Computed values

The reaction Ga* + NH3(g) → Ga(NH3)* at the added Ga atom (originally bonded to 6 F) on GaF3(01-12) with one added GaF3 unit (2.01 nm² cell) was studied in RPBE//r2SCAN+rVV10 (remark: not checked against measurements), where its reaction energy of the ligand uptake step equals -1.59 eV.